When Co2RuPtSi8 in Pmm2 is calculated with DFT (r2SCAN), the electronic DOS in a window of about ±0.4 eV centered on the Fermi energy is 0.346 states/eV per atom.
We ran WC on CdZnSe2 in P3m1 (+1% biaxial strain in the (0001) plane, other dimensions held) (remark: without LO-TO splitting) and found that its maximum zone-center phonon frequency (no LO-TO splitting) is 207 1/cm.